Simulation summary

r2SCAN gives Cd₅B₃O₉F in Cm, No. 8 (remark: signs depend on the cell's orientation) a second-harmonic generation coefficient d12 of 2.20 pm/V, a second-harmonic generation coefficient d11 of -1.78 pm/V, a second-harmonic generation coefficient d32 of 1.65 pm/V, a second-harmonic generation coefficient d31 of -1.26 pm/V, a second-harmonic generation coefficient d13 of -0.88 pm/V and a second-harmonic generation coefficient d33 of 0.07 pm/V.
r²SCAN + SOC predicts that electron transport in AgAlS₂O₈ in C2/m, No. 12 has a Seebeck coefficient S at T = 900 K and doping concentration 1e+18 cm⁻³ of -576 μV K⁻¹, a Seebeck coefficient S at T = 900 K and doping concentration 1e+19 cm⁻³ of -378 μV K⁻¹, a Seebeck coefficient S at T = 900 K and doping concentration 1e+20 cm⁻³ of -190 μV K⁻¹ and a Seebeck coefficient S at T = 900 K and doping concentration 1e+21 cm⁻³ of -55 μV K⁻¹.